Within r2SCAN, C3 N3 Ra3 Rh1 (P6_3/m) is found to have a mean Bader atomic volume of radium of 32.5 Å^3, a mean Bader atomic volume of rhodium of 29.6 Å^3, a mean Bader atomic volume of carbon of 11.2 Å^3 and a mean Bader atomic volume of nitrogen of 21.0 Å^3.
Within r2SCAN, Nb3 O24 P6 Sc1 (R3) is found to have a mean Bader atomic volume of scandium of 8.2 Å^3, a mean Bader atomic volume of niobium of 8.8 Å^3, a mean Bader atomic volume of phosphorus of 2.8 Å^3 and a mean Bader atomic volume of oxygen of 16.6 Å^3.